First-principles data

| crystal | symmetry | method | result |
|---|---|---|---|
| Pd9ZnBi2 | P4/mmm | r2SCAN | Bader volume averaged over Pd sites 16.4 Å3; Bader volume averaged over Zn sites 11.7 Å3; Bader volume averaged over Bi sites 18.4 Å3 |
| orthorhombic CaPt2Au10 | Fmmm | r2SCAN | Bader volume averaged over Ca sites 13.9 Å3; Bader volume averaged over Pt sites 17.8 Å3; Bader volume averaged over Au sites 19.5 Å3 |
| monoclinic Ba4SiI4 | C2/m | r²SCAN+rVV10 | Bader volume averaged over Ba sites 31.1 Å3; Bader volume averaged over Si sites 53.3 Å3; Bader volume averaged over I sites 58.0 Å3 |
| monoclinic C6H20Cl4N4 | C2/m | r²SCAN+rVV10 | Bader volume averaged over C sites 8.3 Å3; Bader volume averaged over H sites 3.7 Å3; Bader volume averaged over N sites 13.2 Å3; Bader volume averaged over Cl sites 32.6 Å3 |
| monoclinic K3Y2NpTe6 | C2/m | r²SCAN+rVV10 | Bader volume averaged over K sites 22.3 Å3; Bader volume averaged over Y sites 16.7 Å3; Bader volume averaged over Np sites 23.9 Å3; Bader volume averaged over Te sites 50.5 Å3 |
| monoclinic Ca3Fe5Sn3O16 | Pm | r²SCAN+U | Bader volume averaged over Ca sites 10.9 Å3; Bader volume averaged over Fe sites 8.1 Å3; Bader volume averaged over Sn sites 10.1 Å3; Bader volume averaged over O sites 13.0 Å3 |
| hexagonal C4H12BrP | P6_3mc | r²SCAN+rVV10 | Bader volume averaged over C sites 13.4 Å3; Bader volume averaged over H sites 6.5 Å3; Bader volume averaged over P sites 6.0 Å3; Bader volume averaged over Br sites 42.5 Å3 |
| orthorhombic Ti3V2Ga6 | Pmmn | r2SCAN | Bader volume averaged over Ti sites 11.4 Å3; Bader volume averaged over V sites 12.4 Å3; Bader volume averaged over Ga sites 18.5 Å3 |
| orthorhombic Sc3Mg2Ru | Cmmm | r2SCAN | Bader volume averaged over Sc sites 14.2 Å3; Bader volume averaged over Mg sites 21.5 Å3; Bader volume averaged over Ru sites 39.5 Å3 |
| monoclinic CsHgZnCl5 | C2/c | r²SCAN+rVV10 | Bader volume averaged over Cs sites 36.8 Å3; Bader volume averaged over Hg sites 20.8 Å3; Bader volume averaged over Zn sites 12.6 Å3; Bader volume averaged over Cl sites 32.1 Å3 |
| Mn3Si | Pmm2 | r2SCAN | Bader volume averaged over Mn sites 12.1 Å3; Bader volume averaged over Si sites 15.4 Å3 |
| HfTi2Ni3PdAs4 | Pm | r2SCAN | Bader volume averaged over Hf sites 13.2 Å3; Bader volume averaged over Ti sites 10.4 Å3; Bader volume averaged over Ni sites 12.9 Å3; Bader volume averaged over Pd sites 17.4 Å3; Bader volume averaged over As sites 20.1 Å3 |
| BaScCr2O8 | P-3m1 | r²SCAN+U | Bader volume averaged over Ba sites 24.4 Å3; Bader volume averaged over Sc sites 8.5 Å3; Bader volume averaged over Cr sites 7.5 Å3; Bader volume averaged over O sites 17.2 Å3 |
| Ba3GeAs | P21/m | r²SCAN+rVV10 | Bader volume averaged over Ba sites 37.4 Å3; Bader volume averaged over Ge sites 38.1 Å3; Bader volume averaged over As sites 46.7 Å3 |
| monoclinic Y3Ag4Zn2 | C2/m | r2SCAN | Bader volume averaged over Y sites 16.6 Å3; Bader volume averaged over Ag sites 25.3 Å3; Bader volume averaged over Zn sites 19.8 Å3 |
| pyrochlore Ca2Ru2O7 | - | r2SCAN | Bader volume averaged over Ca sites 11.6 Å3; Bader volume averaged over Ru sites 9.8 Å3; Bader volume averaged over O sites 12.8 Å3 |